Crystal  Space group  Functional  Result
HfNbCAs  P6_3mc  DFT (r2SCAN)  states at the Fermi level per eV per atom of its element (Hf 5d) 0.18; states at the Fermi level per eV per atom of its element (Nb 4d) 0.36; states at the Fermi level per eV per atom of its element (C 2p) 0.034; states at the Fermi level per eV per atom of its element (As 4s) 0.008; states at the Fermi level per eV per atom of its element (As 4p) 0.049
AgSb  Cmcm  r2SCAN+rVV10  states at the Fermi level per eV per atom of its element (Ag 4d) 0.057; states at the Fermi level per eV per atom of its element (Sb 5s) 0.048; states at the Fermi level per eV per atom of its element (Sb 5p) 0.52
CaPd8Ga4  I4/mmm  DFT (r2SCAN)  states at the Fermi level per eV per atom of its element (Ca 3d) 0.16; states at the Fermi level per eV per atom of its element (Pd 4d) 0.22; states at the Fermi level per eV per atom of its element (Ga 4s) 0.045; states at the Fermi level per eV per atom of its element (Ga 4p) 0.34
TiTa3Mo  Cm  DFT (r2SCAN)  states at the Fermi level per eV per atom of its element (Ti 3d) 1.11; states at the Fermi level per eV per atom of its element (Ta 5d) 0.88; states at the Fermi level per eV per atom of its element (Mo 4d) 0.52
Ni8GaAs2  C2/m  DFT (r2SCAN)  states at the Fermi level per eV per atom of its element (Ni 3d) 0.75; states at the Fermi level per eV per atom of its element (Ga 4s) 0.051; states at the Fermi level per eV per atom of its element (Ga 4p) 0.21; states at the Fermi level per eV per atom of its element (As 4s) 0.060; states at the Fermi level per eV per atom of its element (As 4p) 0.32
ScCo8  I4/mmm  DFT (r2SCAN)  states at the Fermi level per eV per atom of its element (Sc 3d) 0.24; states at the Fermi level per eV per atom of its element (Co 3d) 0.44
Cs5NpSe6  C2/m  r2SCAN+rVV10  states at the Fermi level per eV per atom of its element (Np 6d) 0.008; states at the Fermi level per eV per atom of its element (Np 5f) 0.038; states at the Fermi level per eV per atom of its element (Se 4p) 1.50
Sr2MgIn3Ga4  P-4m2  DFT (r2SCAN)  states at the Fermi level per eV per atom of its element (Sr 4d) 0.24; states at the Fermi level per eV per atom of its element (In 5s) 0.020; states at the Fermi level per eV per atom of its element (In 5p) 0.15; states at the Fermi level per eV per atom of its element (Ga 4s) 0.059; states at the Fermi level per eV per atom of its element (Ga 4p) 0.31